Computed values

Crystal	Symmetry	Case	Theory	Remark	Result
a-In–Ga–Zn–O with cation ratio In:Ga:Zn = 2:1:2	-	O atom (neighbours Zn at 1.96 Å (which has 4 O), Zn at 2.09 Å (4 O), In at 2.18 Å (5 O), In at 2.20 Å (5 O)), pristine, quenched model 5	HSE06 ΔSCF on r²SCAN geometries	not checked against measurements; a learned potential made the glass	O 1s chemical shift in binding energy, referenced to the average of all O sites in the defect-free film -0.20 eV
reaction Pt(CH3)2(cod)* + O* → Pt(cyclo[CH2CH2CHCHCH2CHCHCH])(CH3)2* + OH* on Pt(111)	-	cod: 1,5-cyclooctadiene	harmonic transition-state theory on RPBE//rev-vdW-DF2	-	log10 of the forward rate coefficient in s⁻¹ per surface site at 200 °C, for unit coverages of the reactants 3.8; log10 of the forward rate coefficient in s⁻¹ per surface site at 300 °C, for unit coverages of the reactants 5.5; log10 of the forward rate coefficient in s⁻¹ per surface site at 400 °C, for unit coverages of the reactants 6.8
α-AlF3(01-12) with one added AlF3 unit	-	ligand transfer F* + Ga(NMe2)3 → NMe2* + GaF(NMe2)2, which hands NMe2 to the added Al atom (originally bonded to 5 F), 1.92 nm² cell	r²SCAN+rVV10	this method missed its lab check on barriers; a higher saddle may lie on the way; the saddle may be that of another motion	E_a from the adsorbed state 1.53 eV; transition-state energy vs. reactants at infinite separation -0.79 eV; reverse reaction barrier with the products still adsorbed 1.49 eV
BiSbTe3	P2/m	Nb on Bi's site, an ordered alloy	r²SCAN+rVV10 with HSE06 band edges	an unsure finite-size correction; a charge may not be stable; such peaks were too low in GaN; this method missed its lab check on levels	emission maximum assuming radiative hole capture by a center of charge 0 0.23 eV
Sb on Si's site with added H near the interface of nitrided SiO2 on the polar faces of 4H-SiC	-	depth 3.1 Å into 4H-SiC measured from interface 1, the (0001) Si face of 4H-SiC facing nitrided SiO2	HISS	one site in one model; shallow levels aren't counted; its depth differs with its charge	thermodynamically stable charge state with E_F at the 4H-SiC valence band maximum 2 e; equilibrium charge state at E_F = E_C in 4H-SiC 0.00 e
an extra Ar atom in amorphous TiSi	-	in one cell, at the highest saddle of the easiest endless path, with nearby atoms Ti 2.31, Ti 2.33, Ti 2.38, Ti 2.52, Ti 2.92 Å away, without zero-point energy	r2SCAN	not checked against measurements; a most stable site has a host atom moved to another place, and a lower one may have been missed; for H in metallic glasses such barriers are mostly above the measured ones; a learned potential made the glass	diffusion activation energy E_D 3.35 eV
aqueous cleavage of the Si-C bond of Si(OH)F2-CH2SiH3 (a cluster model of SiC or SiCO) by HF with H3O⁺	-	microsolvated by 3 additional H2O, c(preassociated etchant) = 1 mol/L, associative path	PBE0-D3(BJ)/SMD//B3LYP-D4	this method missed its lab check	ΔG of the reactant complex vs. separated reactants (25 °C) 18.0 kJ/mol; G_rel of the Si–F bond-forming, H-transfer transition state TS1 (25 °C, zero at separated reactants) 53.7 kJ/mol; Gibbs free energy of the intermediate (adduct) relative to the separated reactants at 25 °C 37.6 kJ/mol; ΔG(TS2) relative to separated reactants at 25 °C, Si–O forms, Si–C breaks and H transfers 148.7 kJ/mol; ΔG_PC relative to isolated reactants (T = 25 °C) -50.5 kJ/mol
amorphous SiO2 with 4.1 F per nm²	-	etch step (*O)2SiF2 + ClF3(g) → (*O)SiF3 + *OClF2 (ClF3 breaking the Si-O back bond; once the site has reacted with 1 HF), at the Si that starts bonded to F at 1.56, F at 1.57, O at 1.60 and O at 1.60 Å, whose 1.60 Å bond breaks, 1.45 nm² cell	transition-state theory on r²SCAN+rVV10	this method missed its lab check on barriers; a lower path may exist; one patch of a glass that a learned potential made; one site of one small amorphous model; the surface is metastable, as it has a lower form	log₁₀[r(1 Torr, 25 °C)/s⁻¹] for reaction from the gas phase (r per free site) -3.7; log₁₀[r(1 Torr, 250 °C)/s⁻¹] for reaction from the gas phase (r per free site) -2.0; log₁₀[r(1 Torr, 600 °C)/s⁻¹] for reaction from the gas phase (r per free site) -0.9; log₁₀ of the surface reaction rate constant k (s⁻¹) from the adsorbed state at 25 °C 0.4; log₁₀ of the surface reaction rate constant k (s⁻¹) from the adsorbed state at 250 °C 5.1; log₁₀ of the surface reaction rate constant k (s⁻¹) from the adsorbed state at 600 °C 7.6
a parallel bilayer of MgCl2 in AbC BcA stacking	-	sites lettered from the bottom, anions in capitals	optB86b-vdW	not checked against measurements	VBM energy with the top-side vacuum level set to zero -8.295 eV; energy of the conduction band bottom with the top-side vacuum level set to zero -2.441 eV
4H-SiC	-	Cl_C–Al_Si, 4H polytype, charge -1, spin 1/2, on the hexagonal site of C and the quasi-cubic site of Si, about C1 symmetry, nucleus: Si with 4 C at 1.88 to 1.90 Å, 2.65 Å from the atom with the most spin	r²SCAN on HSE06 geometries	-	net spin within the atom's Voronoi cell 0.055 electrons
gas-phase reaction NiF2 → NiF + F	-	-	a collision-limit estimate on CCSD(T)//PBE0-D3(BJ) with Lindemann falloff	not checked against measurements; the program warned about an electronic state; a large T1 diagnostic	log10 of the upper limit to the rate constant in s⁻¹ at 300 °C in 100 Pa of N2 -34.7
extra O atom at an interstitial site near the amorphous Al2O3/amorphous SiO2 interface	-	2.0 Å from interface 1 in a-Al2O3, bonded to 3 Al for q = +2 and to 4 Al for q = -2	HSE06	one site in one model	total spin magnetisation in charge state -2 0.00 Bohr magnetons; shortest bond distance from the O atom, to a neighbouring Al, charge state -2 1.780 angstrom; atomic charge of O in the intrinsic atomic orbital basis, charge state -2 -0.88 e
hexagonal La2O3	P-3m1	Au on La's site	DD-RSH-CAM	a further charge may be stable	lower limit of the stable charge states -4 e
amorphous In-Zn-O with In:Zn = 1:3	-	In atom (bonded to 6 O; 3.56 Å from the defect) at an O vacancy (charge +2; the missing O was bonded to 2 In and 2 Zn; nearest metals In at 2.4 Å, In at 2.5 Å, Zn at 2.5 Å, Zn at 2.9 Å and Zn at 2.9 Å)	HSE06 on r²SCAN geometries	such values missed their lab check, which had only other elements; a learned potential made the glass	nuclear quadrupole interaction constant C_Q(¹¹⁵In) -303 MHz
pristine (110) facet of rutile-type TiO2	-	N atom (in NH2; bonded to 2 H, and to Ti of the surface; accepting an H bond from O) of the adsorbed product of the step NH3 → NH2* + H* (NH3 dissociates at a bond to H), surface coverage 0.87 nm⁻²	PBEsol ΔSCF on r²SCAN+rVV10 geometries	the product may have lower forms	binding energy E_b of the nitrogen 1s level with respect to the vacuum level of the surface without adsorbates (calibrated to one measured line) 403.54 eV
clean GaN(10-10)	-	N atom (bonded to N and O) of intact adsorbed N2O, surface coverage 1.01 nm⁻²	r²SCAN+rVV10	-	d(N–N) 1.24 angstrom; N-O bond distance 1.36 angstrom; vertical position with respect to the top non-H surface atom prior to adsorption 2.2 angstrom
Mg at the coincidence interface of Cu(111) with N-terminated wurtzite AlN(000-1)	-	one solute atom per 0.72 nm², matched at 13:9 surface cells, rotated by 13.9°, AlN strained by -2.2% and -2.2%	r2SCAN	this method missed its lab check; an idealized interface, with no sites tried inside the AlN; the cell's two interfaces act on each other across the thin layer; the fracture surfaces are metastable; the conductor would break within itself first; includes a transfer of charge that parted faces wouldn't have	Rice-Wang change in work of separation per solute atom, solute on the AlN fracture surface (negative if embrittling) -2.21 eV; change in ideal work of separation per unit area on solute segregation, solute remaining on the AlN surface -0.49 J/m2
ordered Hf0.5Zr0.5O2	Pc	Y_Hf–W_Hf, polar orthorhombic phase, Hf and Zr in alternate (001) planes, charge 0, spin 1/2, about C1 symmetry, nucleus: W with 7 O at 1.89 to 2.25 Å, part of the defect and with the most spin	PBEsol on HSE06 geometries	transition-metal guests' couplings missed their lab check; much of the isotropic part may be the PAW potential's error; the PAW potential made test molecules' isotropic parts too large; the orbital term is left out, and may be large; the isotropic part lacks core polarization	¹⁸³W Fermi contact coupling a_iso -108 MHz
Al[N(CH3)2]3 adsorbate on the Al-terminated Ni2Al3(10-11) slab	-	-	r²SCAN+rVV10//rev-vdW-DF2	the same calculation in rev-vdW-DF2 missed its lab check on binding energies	Gibbs adsorption energy within the harmonic approximation at 200 °C and 10 Pa -1.82 eV; Gibbs adsorption energy within the harmonic approximation at 300 °C and 10 Pa -1.51 eV; Gibbs adsorption energy within the harmonic approximation at 400 °C and 10 Pa -1.21 eV
Cl on O's site in amorphous Ga-Zn oxide (Ga:Zn = 5:1)	-	at an O site originally bonded to Ga at 1.81 Å, Ga at 1.92 Å, Zn at 2.02 Å, Fermi level at the conduction band minimum, against ½Cl2 and ½O2	DD-PBE0	a learned potential made the glass; not checked against measurements; one site in one model	formation energy in charge state +1 3.20 eV
monoclinic InGaZnO4	P2/m	Zn_Ga–Sn_Ga, Ga and Zn ordered in rows, charge +1, spin 1/2, about C1 symmetry, nucleus: O with 2 Ga at 1.90 to 2.15 Å and 2 Zn at 1.97 to 2.02 Å, 2.65 Å from the atom with the most spin	r²SCAN on HSE06 geometries	in a test radical the isotropic part was over 25% off the all-electron value	isotropic ¹⁷O HFCC -7.70 MHz; anisotropic ¹⁷O hyperfine coupling constant b (A∥ = a + 2b) -8.79 MHz
gaseous SiH3(vinyl)	-	name: vinylsilane	binary-encounter-Bethe (BEB) theory on G0W0 levels//ωB97X-D3(BJ)	not checked against measurements	total electron-impact ionization cross section at 100 eV 9.17 Å²; total electron-impact ionization cross section at 200 eV 6.99 Å²; total electron-impact ionization cross section at 500 eV 3.97 Å²; total electron-impact ionization cross section at 1000 eV 2.37 Å²
monoclinic ZrO2	-	v_O–Ta_Zr, minimum-energy configuration at every charge state	HSE06	the supercell may bias an open shell's anisotropy; not checked against measurements	change in defect formation energy at -1.5% volumetric strain under hydrostatic deformation, charge state 0 -85 meV; change in defect formation energy at +1.5% volumetric strain under hydrostatic deformation, charge state 0 80 meV; strain-induced shift in formation energy under -2% in-plane biaxial strain on (001), charge state q = 0 -145 meV; strain-induced shift in formation energy under +2% in-plane biaxial strain on (001), charge state q = 0 53 meV; strain-induced shift in formation energy for charge state q = 0, uniaxial stress along [100], ε = -1% -21 meV; strain-induced shift in formation energy for charge state q = 0, uniaxial stress along [100], ε = +1% 18 meV
Ru	Fm-3m	in tension along [210], other stresses relaxed	r2SCAN	-	min. phonon freq. (5% tensile strain, small-supercell q-points, excl. Γ acoustic modes, imaginary if < 0) 1.23 THz
Ti(CH3O)2I2 + CH3OH → Ti(CH3O)3I + HI protolysis transition state in the gas phase	-	on the singlet surface	ωB97X-D3(BJ)	-	r_Ti–I (breaking bond) 3.84 angstrom; Ti-I Mayer bond order (breaking bond) 0.11; r_H–O (breaking bond) 1.30 angstrom; H-O Mayer bond order (breaking bond) 0.30; Ti-O distance (forming bond) 1.88 angstrom; Mayer bond order of the developing titanium–oxygen bond 0.73
near-interfacial V_O in an amorphous HfO2/In2O3 bilayer, both layers amorphous	-	distance to interface 1 = 1.0 Å, in a-HfO2, nearest neighbors 3 × Hf, 1 × In	TASK	one site in one model; one charge is only metastable; not converged with the cell's size; the same calculation in HSE06 missed its lab check	E_t − E_v (+1/0), a-In2O3 2.04 eV
HfO2(-111) (monoclinic, hydroxylated, 2.3 terminal OH nm⁻² + 2.3 bridging OH nm⁻²)	-	surface Hf atom (bonded to 6 O and H, and to C of the adsorbate; 1.8 Å below the adsorbate-free surface's top heavy atom) beside intact adsorbed AlHMe2, surface coverage 0.76 nm⁻²	r²SCAN+rVV10	a bond of the surface opens	length of the shortest hafnium–oxygen bond 2.05 angstrom; longest Hf–O bond length 2.27 angstrom; Hf-H bond distance 2.32 angstrom; length of the Hf-C bond to the adsorbed species 2.60 angstrom
gaseous Zr(NCO)(NMe2)3	-	name: tris(dimethylamido)(isocyanato)zirconium	G0W0@ωB97X-D3(BJ)//ωB97X-D3(BJ)	not checked against measurements	binding energy of occupied level 7, counted from the highest, with levels of like energy grouped 14.7 eV; binding energy of occupied level 8, counted from the highest, with levels of like energy grouped 14.8 eV; binding energy of occupied level 9, counted from the highest, with levels of like energy grouped 15.1 eV; binding energy of occupied level 10, counted from the highest, with levels of like energy grouped 15.2 eV; binding energy of occupied level 11, counted from the highest, with levels of like energy grouped 15.6 eV; binding energy of occupied level 12, counted from the highest, with levels of like energy grouped 16.1 eV
C interstitial close to the Si(001)/Si4O5N2 interface	-	0.7 Å into the Si from interface 2, bonded to 1 H + 3 Si at charge +2, bonded to 3 Si at charge -2, Fermi level at the VBM of Si, against graphite	HSE06	one site in one model; includes a wider rearrangement of the stack; its rebonding leaves an atom further out short of a bond; not checked against measurements	defect formation energy in charge state -1 3.45 eV
amorphous In-Zn-O with In:Zn = 1:1	-	O atom (bonded to 2 In and 2 Zn; 2.64 Å from the defect) at an O vacancy (charge +2; the missing O was bonded to 1 In and 3 Zn; nearest metals In at 1.9 Å, Zn at 2.2 Å, Zn at 2.6 Å, Zn at 3.0 Å and Zn at 3.3 Å)	r2SCAN	such values missed their lab check; a learned potential made the glass; includes a lasting rearrangement of the glass; the sign means little, as η is near 1	¹⁷O quadrupolar coupling constant C_Q -1.98 MHz; asymmetry η_Q of the quadrupole coupling tensor 0.93
MgO	-	Re_Mg center, q = -1, without phonon-carrier scattering	HSE06 (partly with r²SCAN force constants) + T-matrix and Boltzmann transport	the same calculation in r2SCAN missed its lab check on dopants that give free carriers; the defect's scattering is probably a little low	defect density required to reduce the lattice thermal conductivity by 10% at room temperature 1.1e+19 cm^-3; defect density required to reduce the lattice thermal conductivity by 50% at room temperature 1.8e+20 cm^-3
initially bare (100) surface of ZrN after replacing 1.2 N per nm² with 2 O each	-	0.84 nm^2 surface supercell	rev-vdW-DF2//r²SCAN+rVV10	-	work function 3.20 eV; work function shift with respect to the unmodified surface 0.48 eV